| Crystal | Symmetry | Functional | Result |
|---|---|---|---|
| Sr3Au2P4 | C2/m | r²SCAN | colour CIELAB (L*) 68; colour CIELAB (a*) 2; colour CIELAB (b*) 2; colour CIELAB (C*) 3 |
| Th3P4-type Gd3S4 | - | r²SCAN | states at the Fermi level 0.84 per eV per atom |
| Mg5RhCu | Cmcm | r²SCAN | theoretical band gap 0.0 eV |
| Co2CrTi3(PO4)6 | R3 | r2SCAN+U shifted to the HSE06 gap | refractive index at 589 nm (across c) 1.83; refractive index at 589 nm (along c) 1.65 |
| CaMoB4 | P6/mmm | r²SCAN | mean interband ε2 from 800 to 2500 nm 32 |
| Ni12SnGe3 | P4/mmm | r²SCAN | magnetisation 0.036 T; spin polarisation at Fermi level -45 % |
| YCd3P3 | P63/mmc | r²SCAN | mean Bader basin volume (Y) 15.5 Å³; mean Bader basin volume (Cd) 21.2 Å³; mean Bader basin volume (P) 27.8 Å³ |
| MnV(PO4)2 | P1 | r2SCAN+U | elastic constant (C45) -0.3 GPa; elastic constant (C46) 10.1 GPa; elastic constant (C56) 2.3 GPa |
| KLi6IrO6 | R-3m | r²SCAN | electrons per atom (filled shells, K 3p) 5.9; band centre from the valence band top (filled shells, K 3p) -14.18 eV; electrons per atom (filled shells, Ir 5d) 6.4; band centre from the valence band top (filled shells, Ir 5d) -4.46 eV; electrons per atom (filled shells, O 2p) 5.2; band centre from the valence band top (filled shells, O 2p) -3.36 eV |
| Zr2RhAu | P4/mmm | r²SCAN | interband ε2 (0.5 eV) 116; interband ε2 (0.75 eV) 95; interband ε2 (1 eV) 60; interband ε2 (1.25 eV) 28; interband ε2 (1.5 eV) 18; interband ε2 (2 eV) 9.6 |
| Nb2Ru5SiB2 | P4/mbm | r²SCAN | wavelength (dip in reflectance) 420 nm; reflectance (dip in reflectance) 51 % |
| Sr2YGaCr2O7 | Ima2 | HSE | theoretical band gap 2.8 eV |
| YScC | C2/m | r2SCAN+rVV10 | nearest neighbours (Sc–C) 2.28 Å; nearest neighbours (Y–C) 2.47 Å |
| CsLiTiF6 | Pbcn | r2SCAN shifted to the HSE06 gap | refractive index at long wavelengths 1.52; electronic permittivity 2.30; refractive index at 589 nm 1.53; birefringence at long wavelengths 0.015; birefringence at 589 nm 0.017; Abbe number 57 |
| ZrFe2Si2 | I4/mmm | r²SCAN | shear modulus 82.2 GPa; Young's modulus 211 GPa; Poisson ratio 0.28; density 6.03 g/cm³; hydrostatic bulk modulus 161 GPa; universal anisotropy index 1.2 |
| MgAg14Sn | P4/mmm | r²SCAN | unscreened plasma energy of free electrons 6.71 eV; plasmonic quality −ε1/ε2 at 633 nm 3.1; sunlight absorbed by an opaque piece 15 %; daylight through a 10 nm film 42 %; width of hyperbolic range 0.00 eV; mean interband ε2 from 800 to 2500 nm 42 |